DFT (PBEsol) run on SrLaIn (No. 194), In_Sr (q = 0) center, 36-atom supercell, referenced to the pure elements finished: defect formation energy = -0.2 eV
SevenNet-0 (machine-learned potential) run on CdZnIn4O8 (No. 160), V_In (q = 0) center (4-fold site), 28-atom supercell, referenced to the pure elements finished: defect formation energy = 7.0 eV